DFT-r2SCAN run on YRhSb (P-62m, #189) finished: reflectance at 450 nm = 45 %, reflectance at 550 nm = 44 %, reflectance at 633 nm = 43 %, reflectance at 650 nm = 43 %
DFT-r2SCAN run on Hf2Ag3In2 (C2/m, #12) finished: reflectance at 450 nm = 53 %, reflectance at 550 nm = 57 %, reflectance at 633 nm = 55 %, reflectance at 650 nm = 56 %
DFT-r2SCAN run on FeNi7 (Fm-3m) finished: reflectance at 450 nm = 63 %, reflectance at 550 nm = 67 %, reflectance at 633 nm = 70 %, reflectance at 650 nm = 70 %
DFT-r2SCAN run on MgZn3Al2 (C2/c, #15) finished: reflectance at 450 nm = 86 %, reflectance at 550 nm = 79 %, reflectance at 633 nm = 81 %, reflectance at 650 nm = 81 %
DFT-r2SCAN run on Ca2Ni3Cu4 (Fmmm) finished: reflectance at 450 nm = 53 %, reflectance at 550 nm = 59 %, reflectance at 633 nm = 62 %, reflectance at 650 nm = 62 %
DFT-r2SCAN run on Cr2Ni9Sn (P4/mmm) finished: reflectance at 450 nm = 59 %, reflectance at 550 nm = 66 %, reflectance at 633 nm = 68 %, reflectance at 650 nm = 68 %
DFT-r2SCAN run on NbCoIrZn (F-43m) finished: reflectance at 450 nm = 56 %, reflectance at 550 nm = 51 %, reflectance at 633 nm = 52 %, reflectance at 650 nm = 52 %
DFT-r2SCAN run on AgAu15In4 (P4/mmm) finished: reflectance at 450 nm = 60 %, reflectance at 550 nm = 70 %, reflectance at 633 nm = 78 %, reflectance at 650 nm = 79 %